| Compound | System | Method | Remark | Result |
|---|---|---|---|---|
| Ga vacancy near the interface of amorphous Al₂O₃ on amorphous InGaZnO₄ | 0.4 Å into the a-InGaZnO₄ from interface 1 | HSE06 hybrid DFT | one site in one model; one charge is only metastable; the glass itself may hold the carrier; includes a wider rearrangement of the stack; this method missed its lab check | Et − Ev (-1/-2), a-InGaZnO₄ 2.65 eV |
| an O vacancy with added 2 H near the interface of amorphous SiO2 on amorphous InGaZnO4 | 1.6 Å into the amorphous SiO2 from interface 1 | r2SCAN meta-GGA | one site in one model; one charge is only metastable; includes a wider rearrangement of the stack; its depth differs with its charge; the same calculation in HSE06 missed its lab check | Et − Ev (+2/0), a-InGaZnO₄ 2.55 eV |